hydroxylated monoclinic HfO2(-111), with 2.3 terminal OH and 2.3 bridging OH per nm², surface Hf atom (bonded to 5 O, and to Cl of the adsorbate; 1.6 Å below the adsorbate-free surface's top heavy atom) beside intact adsorbed WCl6, coverage 0.76 per nm²
functional: r²SCAN ΔSCF on r²SCAN+rVV10 geometries
remark: its lab check passed, but had no case like this; its calibration, in a metal, may not carry over; at best metastable, as a reacted form is lower; a bond of the surface opens; less sure for a transition metal in a compound
BE(Hf 4f7/2) relative to E_vac of the surface prior to adsorption (single-line experimental calibration): 21.50 eV